Computed values

DFT (r2SCAN) gives a neutral vacant O site (2-fold site) in CsVS2O8 (P-3, trigonal) (cell size N_atoms = 36) a total spin moment ms of the cell of 6 μ_B and a maximum site-projected spin moment of 1.872 μ_B.
DFT (r2SCAN) gives a (110)-oriented Sc5FeZn4 surface (P4/mmm, tetragonal) (9.1 Å thick film) (remark: doubtful) a WF of 3.71 eV.
DFT-PBEsol predicts that neutral antisite Co on the Pd sublattice in Co3PdNi2 (P-6m2, hexagonal) (cell size N_atoms = 54) has a density of states within about 0.4 eV of the Fermi energy of 1.113 states/eV per atom, a DOS spin polarization near EF of -69.02 %, a total spin moment ms of the cell of 62.01 μ_B and a maximum site-projected spin moment of 1.794 μ_B.
TM predicts that a neutral vacant Sn site (next to 3 Se and 3 Sn) in Sn5Se4 (P21/c, monoclinic) (supercell size: 36 atoms, chemical potential limit: Sn-rich) (remark: doubtful: it includes the strain energy of another functional's geometry) has a ΔEf of 0.97 eV.
DFT (r2SCAN) gives a sheet of HfTaNb2S8 (C2/m, monoclinic) (2L) a density of states within about 0.2 eV of the Fermi energy of 0.358 states/eV per atom.
DFT (r2SCAN) predicts that a neutral B interstitial in MgPd7Sb2As2 (C2/m, monoclinic) (cell size N_atoms = 48) has a density of states within about 0.4 eV of the Fermi energy of 0.393 states/eV per atom.
hybrid DFT (HSE06) gives a neutral vacant Ga site (5-fold site) in CaNiGa6 (P4/mmm, tetragonal) (32 atoms per supercell, pure elements as reference) (remark: doubtful: it includes the strain energy of another functional's geometry) a ΔEf of 0.71 eV.
hybrid DFT (HSE06) gives Cs2LiAlCl6 (Fm-3m, cubic) a calculated largest Eg near the Fermi energy of 5.377 eV and a calculated gap between the highest occupied and lowest unoccupied levels of 5.377 eV.
DFT (LDA) predicts that a (11-20)-oriented Pb2STe surface (R3m, rhombohedral) (10.6 Å thick film) has a VBM depth below vacuum of 4.83 eV.
DFT (r2SCAN) gives the (11-20) surface of HfZrCTe (P-3m1) (5.2 Å film) a WF of 3.91 eV.
hybrid DFT (HSE06) gives Cs2NaVCl6 (Fm-3m) a maximum site-projected spin moment of 1.911 μ_B.
DFT-PBEsol gives Cu2ZnSiTe2Se2 (P1) a V/N of 23.3 A^3/atom.
r2SCAN+rVV10 predicts that La3NiInS7 (P63, hexagonal) has a total spin moment ms of the cell of 4 μ_B and a maximum site-projected spin moment of 1.421 μ_B.
r2SCAN+rVV10 predicts that a neutral vacant Ga site (site 5 of 8) in Ga4P3As (R3m, rhombohedral) (48 atoms per supercell, pure elements as reference) has a ΔEf of 4.77 eV.
hybrid DFT (HSE06) predicts that Mo5Ir4Rh (P4/mmm, tetragonal) has a density of states within about 0.4 eV of the Fermi energy of 0.397 states/eV per atom.
hybrid DFT (HSE06) gives a (10-10)-oriented Cd3S2Se surface (P63mc, hexagonal) (10.9 Å thick film) a VBM depth below vacuum of 6.29 eV.
HISS gives a (001)-oriented Y2Pt2In3 surface (C2/m, monoclinic) (20.3 Å thick film) a calculated band gap Eg of 0.00 eV.
DFT-PBEsol predicts that a (110)-oriented Zr2AuAg surface (P4/mmm, tetragonal) (8.6 Å thick film) has a density of states within about 0.2 eV of the Fermi energy of 1.255 states/eV per atom.
DFT (r2SCAN) predicts that neutral antisite Se on the Te sublattice in ZrPtSe2Te2 (P-3m1, trigonal) (24 atoms per supercell, pure elements as reference) (remark: doubtful: it includes the strain energy of another functional's geometry) has a ΔEf of -0.10 eV.
DFT-PBEsol predicts that a neutral vacant Pd site (next to 4 Sb) in BaPd2PSb (I4/mmm, tetragonal) (30 atoms per supercell, pure elements as reference) has a ΔEf of 1.16 eV.
r2SCAN+rVV10 gives neutral antisite Si on the Fe sublattice (site 3 of 6) in Fe14CoSi (Cmmm, orthorhombic) (cell size N_atoms = 32) a density of states within about 0.4 eV of the Fermi energy of 0.515 states/eV per atom, a DOS spin polarization near EF of -31.12 %, a total spin moment ms of the cell of 72.62 μ_B and a maximum site-projected spin moment of 2.772 μ_B.
SCAN+rVV10 gives Ni substituting for Rh in RhTe6I3 (R-3c) (1 in 4) a calculated largest Eg near the Fermi energy of 0.558 eV and a calculated gap between the highest occupied and lowest unoccupied levels of 0.000 eV.
DFT (r2SCAN) predicts that a (001)-oriented Sn3Se4 surface (C2/m, monoclinic) (12.4 Å thick film) has an average nearest-neighbour interatomic distance of 2.674 Å, a film thickness measured between the outermost atomic centers of 11.33 Å and a separation of the closest pair of atoms of 2.588 Å.
DFT-PBEsol gives a Ba-on-Sr substitution in Sr3Rh2Zn (R-3c, rhombohedral) (substituted fraction x = 1/12) a substitution energy of -0.02 eV.